Q: What does LAK on r²SCAN geometries give for an O atom (bonded to 1 In, 1 Ga and 1 Zn; 3.17 Å from the defect) at an O vacancy (charge +2; the missing O was bonded to 1 In and 2 Ga; nearest metals In at 2.5 Å, Ga at 2.6 Å, Ga at 2.8 Å, Zn at 3.3 Å and Zn at 3.3 Å) in amorphous InGaZnO4 with a low mass density of 4.75 g cm⁻³ (remark: such values missed their lab check; a learned potential made the glass)?
A: The C_Q(¹⁷O) is 5.54 MHz.